According to optB88-vdW//r2SCAN+rVV10, the reaction Hf(NMe2)4 → HfC8H24N4(H)* (in which the surface's O-H bond parts, with what it took from the surface in brackets; Hf(NMe2)4 = tetrakis(dimethylamido)hafnium) at a full inhibitor layer of HCOOH (bound by HCOOH + OH* → CHO2* + H2O; 6.7 per nm²), less one molecule per cell, on amorphous HfO2 with 6.7 OH/nm² (simulation cell cross-section 1.19 nm²) (remark: not checked against measurements; one patch of a glass that a learned potential made) has a reaction energy from the separated reactants to the adsorbed products of -1.27 eV.